HfNbCN (P4/mmm) / SevenNet-l3i5 (machine-learned potential) / G_Hill: 135.9 GPa / E_VRH: 351.9 GPa / elastic tensor component C11: 471.5 GPa / elastic tensor component C12: 249.8 GPa / elastic tensor component C13: 157.1 GPa / elastic tensor component C33: 506.1 GPa
Hg6ZnSeTe6 (R3m) / Stillinger-Weber (force field) / volume per atom: 32.0 Å³ per atom